Crystal & Symmetry & System & Theory & Remark & Result \\
\hline
nickel monosilicide & Pmmn, #59 & 8 GPa & DFT (PBE) & - & longest distance from Ni to its first shell of neighbours 2.636 Å; change in volume -4.283 % \\
NiPt & P2, #3 & uniaxial strain ∥ [001]: +0.8% & DFT (PBE) & - & longest distance from Ni to its first shell of neighbours 2.757 Å; mean transverse strain -0.241 % \\
PdNiGe$_2$ & P2$_1$/m, #11 & biaxial ε$_∥$ = -3%, (001) plane & DFT-LDA & - & longest distance from Ni to its first shell of neighbours 2.930 Å; strain normal to the (001) plane 4.036 % \\
Ag$_2$Cu$_3$NiSn$_2$ & Amm2, #38 & biaxial ε$_∥$ = +1%, (001) plane & DFT (PBEsol) & - & longest distance from Ni to its first shell of neighbours 2.934 Å; strain normal to the (001) plane -1.304 % \\
Fe2PtNi & P2/m & +1.5% uniaxial strain along [010] & DFT (PBE) & - & longest distance from Ni to its first shell of neighbours 2.703 Å; mean transverse strain -0.487 % \\
NiWMo2 & Cmm2 & -0.8% uniaxial strain along [100] & DFT (PBEsol) & - & longest distance from Ni to its first shell of neighbours 3.193 Å; mean transverse strain 0.324 % \\
PtNiS$_2$ & Pmmm, #47 & biaxial ε$_∥$ = +1.5%, (001) plane & DFT (PBEsol) & - & longest distance from Ni to its first shell of neighbours 2.171 Å; strain normal to the (001) plane -1.218 % \\
Ti$_2$PtNiSi$_4$ & Pm, #6 & biaxial ε$_∥$ = -1%, (001) plane & DFT-LDA & - & longest distance from Ni to its first shell of neighbours 2.367 Å; strain normal to the (001) plane 1.077 % \\
Fe$_3$Ni$_2$ & C2/m, #12 & uniaxial strain ∥ [001]: -2.25% & DFT (PBEsol) & - & longest distance from Ni to its first shell of neighbours 2.816 Å; mean transverse strain 0.409 % \\
Pt5NiGe2Si2 & Cm & -3% biaxial strain in the (001) plane & DFT-LDA & - & longest distance from Ni to its first shell of neighbours 2.691 Å; strain normal to the (001) plane 3.171 % \\
Co$_3$Ni$_2$Si$_{10}$ & C2/m, #12 & biaxial ε$_∥$ = +1.2%, (001) plane & DFT (PBE) & - & longest distance from Ni to its first shell of neighbours 2.371 Å; strain normal to the (001) plane -1.150 % \\
low-temperature Ni$_3$Sn$_2$ & - & biaxial ε$_∥$ = -2%, (001) plane & DFT (PBEsol) & - & longest distance from Ni to its first shell of neighbours 2.880 Å; strain normal to the (001) plane 1.756 % \\
Pt2Mo-type VNi$_2$ & - & uniaxial strain ∥ [100]: +2% & r2SCAN meta-GGA & - & longest distance from Ni to its first shell of neighbours 2.553 Å; mean transverse strain -0.692 % \\
Co$_7$Ni & Pmm2, #25 & biaxial ε$_∥$ = -0.75%, (001) plane & r2SCAN meta-GGA & - & longest distance from Ni to its first shell of neighbours 2.482 Å; strain normal to the (001) plane 0.709 % \\
Ni4B3 & C2/c & -1% biaxial strain in the (001) plane & DFT-LDA & - & longest distance from Ni to its first shell of neighbours 2.221 Å; strain normal to the (001) plane 0.966 % \\
ZrNiGe$_2$ & Pmn2$_1$, #31 & biaxial ε$_∥$ = +1%, (001) plane & DFT (PBE) & - & longest distance from Ni to its first shell of neighbours 2.502 Å; strain normal to the (001) plane -0.797 % \\
NiAl$_2$ & Immm, #71 & biaxial ε$_∥$ = -0.8%, (001) plane & DFT (PBE) & - & longest distance from Ni to its first shell of neighbours 2.762 Å; strain normal to the (001) plane 0.869 % \\
Ir$_3$Ni$_3$Cd$_8$ & C2/m, #12 & biaxial ε$_∥$ = +0.8%, (010) plane & DFT (PBE) & - & longest distance from Ni to its first shell of neighbours 3.221 Å; strain normal to the (010) plane -0.882 % \\
Ni$_3$Cu$_3$Sn$_2$ & Pmm2, #25 & biaxial ε$_∥$ = -1.2%, (001) plane & DFT-LDA & - & longest distance from Ni to its first shell of neighbours 2.740 Å; strain normal to the (001) plane 1.570 % \\
Ru2PtNi & P2/m & at 6 GPa & DFT (PBE) & - & longest distance from Ni to its first shell of neighbours 2.674 Å; change in volume -2.122 % \\
Ni$_3$Cu$_4$ & C2/m, #12 & uniaxial strain ∥ [010]: +1.5% & DFT (PBEsol) & - & longest distance from Ni to its first shell of neighbours 2.525 Å; mean transverse strain -0.496 % \\
orthorhombic NiGe & Pnma & -2.4% biaxial strain in the (001) plane & DFT (PBEsol) & - & longest distance from Ni to its first shell of neighbours 2.838 Å; strain normal to the (001) plane 3.195 % \\
Mn2CoNi & Pmmm & +1.5% biaxial strain in the (100) plane & DFT (PBE) & - & longest distance from Ni to its first shell of neighbours 2.565 Å; strain normal to the (100) plane -0.354 % \\
MnFePtNi & Pmm2, #25 & biaxial ε$_∥$ = +2%, (010) plane & DFT (PBE) & doubtful & longest distance from Ni to its first shell of neighbours 2.817 Å; strain normal to the (010) plane -2.463 % \\